First-principles data

Compound, System, Functional, Remark, Stable charge state q at EF = EV (4H-SiC) [e], Equilibrium charge state at EF = EC in 4H-SiC [e]
one O atom replacing C in the vicinity of the SiO2/4H-SiC(11-20) interface, 2.5 Å into the 4H-SiC from interface 1, TASK, one site in one model; shallow levels aren't counted, 1, 0.00